## HgCd2O3 (space group R-3m), Na on Cd's site
r²SCAN, against HSE06's band edges results
defect's donor level, below the conduction-band bottom: 1.19 eV

## O12SnV4 (space group C2, No. 5), Mn-for-vanadium substitution
r²SCAN, against HSE06's band edges results
defect's donor level, below the conduction-band bottom: 2.82 eV
defect's acceptor level, above the valence-band top: 3.23 eV
defect's deepest level, from the nearer band edge: 1.42 eV
peak of the defect's emission: 2.08 eV
defect's classical barrier to capture: 1.49 eV

## YSc2N3 (space group P-3m1), interstitial Mg
a hydrogen-like model (on r²SCAN's band mass) results
remark: a hydrogen-like estimate
defect's donor level, below the conduction-band bottom: 0.00 eV
defect's deepest level, from the nearer band edge: 0.00 eV

## M'-O4TaY, W-for-Ta substitution
r²SCAN, against HSE06's band edges results
defect's donor level, below the conduction-band bottom: 1.83 eV
defect's acceptor level, above the valence-band top: 4.72 eV
defect's deepest level, from the nearer band edge: 1.83 eV

## Al2Ge2O7 (space group C2/c, No. 15), N interstitial defect
r²SCAN, against HSE06's band edges results
defect's donor level, below the conduction-band bottom: 3.53 eV
defect's acceptor level, above the valence-band top: 3.70 eV
defect's deepest level, from the nearer band edge: 2.09 eV

## zircon-type O4ScV (space group I4_1/amd, No. 141), Ca-for-Sc substitution
r²SCAN, against HSE06's band edges results
defect's donor level, below the conduction-band bottom: 3.51 eV
defect's acceptor level, above the valence-band top: 0.65 eV
defect's deepest level, from the nearer band edge: 0.65 eV
peak of the defect's emission: 2.63 eV
defect's classical barrier to capture: 1.67 eV

## ordered MgSe0.75S0.25 (space group R3m, No. 160), Sb-for-Se substitution
r²SCAN+rVV10, against HSE06's band edges results
defect's donor level, below the conduction-band bottom: 2.83 eV
defect's acceptor level, above the valence-band top: 2.03 eV
peak of the defect's emission: 1.46 eV
defect's classical barrier to capture: 0.95 eV

## Ba2O5Y2 (space group C2/m, No. 12), F interstitial defect
r²SCAN, against HSE06's band edges results
defect's donor level, below the conduction-band bottom: 3.17 eV
defect's deepest level, from the nearer band edge: 1.18 eV
defect's acceptor level, above the valence-band top: 1.18 eV